| formula | system | method | remark | lowest temperature of the ALD window (scanned from 50 to 400 °C) [°C] |
|---|---|---|---|---|
| thermal ALD of Mo on Mo(110) from Mo(C6H6)2, then O2, then H2 | doses: 10 Pa for 2 s then 100 Pa for 10 s then 100 Pa for 10 s, with 5 s purges | a mean-field microkinetic model on RPBE//rev-vdW-DF2 (worse than guessing on published processes) | this model missed its lab check; the model has no sink for the precursor's carbon, so any that stays limits growth; saturation is unsure, as dense layers rebuild the surface; the window has gaps; near this end, the lack of growth may be false, as a ligand can't leave in the model | 175 |
| Co(Me-amd)2/O$_{3}$ thermal ALD of Co on Co(0001) | doses: 10 Pa for 2 s then 100 Pa for 10 s, with 5 s purges, Me-amd: N,N'-dimethylacetamidinate | a mean-field microkinetic model on optB88-vdW//rev-vdW-DF2 (worse than guessing on published processes) | this model missed its lab check; the growth of metal is probably false, as such processes give oxides; the model has no sink for the precursor's carbon, so any that stays limits growth; saturation is unsure, as dense layers rebuild the surface | 350 |
| thermal atomic layer deposition of nickel on Ni(111) from Ni(dmap)2 and NH$_{3}$, dosed in that order | doses: 10 Pa for 2 s then 100 Pa for 10 s, with 5 s purges, dmap: 1-dimethylamino-2-propoxide | a mean-field microkinetic model on rev-vdW-DF2 (worse than guessing on published processes) | this model missed its lab check; may miss an oxide, with no Hubbard U; the model has no sink for the precursor's carbon, so any that stays limits growth; saturation is unsure, as dense layers rebuild the surface; rests on which adsorbates are assumed to crowd each other; the precursor may go on decomposing, so the real window may end far lower; the film may be impure | 300 |
| ABC-type thermal ALD of Ru on Ru(10$\bar{1}$1) with CpRu(CO)2Et (A), O$_{2}$ (B) and H$_{2}$ (C) | doses: 10 Pa for 2 s then 100 Pa for 10 s then 100 Pa for 10 s, with 5 s purges | a mean-field microkinetic model on rev-vdW-DF2 (worse than guessing on published processes) | this model missed its lab check; the model has no sink for the precursor's carbon, so any that stays limits growth; saturation is unsure, as dense layers rebuild the surface; rests on which adsorbates are assumed to crowd each other; the precursor may go on decomposing, so the real window may end far lower; the film may be impure | 175 |
| thermal ALD of RhAl on Al/Rh-terminated RhAl(110) from [RhCl(PF3)2]2, then Al(N(CH3)2)3, then H2 | doses: 10 Pa for 2 s then 100 Pa for 10 s then 100 Pa for 10 s, with 5 s purges | a mean-field microkinetic model on rev-vdW-DF2 (worse than guessing on published processes) | this model missed its lab check; the window may not be saturated; growth from the precursor alone may be false; the film may be impure | 250 |
| thermal ALD of Rh on Rh(100) from Rh(C2H4)2Cp, then O2, then H2 | doses: 10 Pa for 2 s then 100 Pa for 10 s then 100 Pa for 10 s, with 5 s purges | a mean-field microkinetic model on RPBE//rev-vdW-DF2 (worse than guessing on published processes) | this model missed its lab check; the precursor already loosens a ligand as it lands; the model has no sink for the precursor's carbon, so any that stays limits growth; saturation is unsure, as dense layers rebuild the surface | 125 |
| thermal Ir ALD recipe on Ir(100) with an Ir(C5H5)(COD) dose, then a dose of O$_{2}$, then one of H$_{2}$ | doses: 10 Pa for 2 s then 100 Pa for 10 s then 100 Pa for 10 s, with 5 s purges, cod: 1,5-cyclooctadiene | a mean-field microkinetic model on r2SCAN+rVV10//rev-vdW-DF2 (worse than guessing on published processes) | this model missed its lab check; the model has no sink for the precursor's carbon, so any that stays limits growth | 250 |
| thermal ALD of Cu on Cu(111) from Cu(hfac)(cod), then O3, then H2 | doses: 10 Pa for 2 s then 100 Pa for 10 s then 100 Pa for 10 s, with 5 s purges, cod: 1,5-cyclooctadiene, hfac: hexafluoroacetylacetonate | a mean-field microkinetic model on optB88-vdW//rev-vdW-DF2 (worse than guessing on published processes) | this model missed its lab check; the precursor already loosens a ligand as it lands; the model has no sink for the precursor's carbon, so any that stays limits growth; saturation is unsure, as dense layers rebuild the surface; the window has gaps; near this end, the cycles swing, perhaps falsely, and their mean is taken | 200 |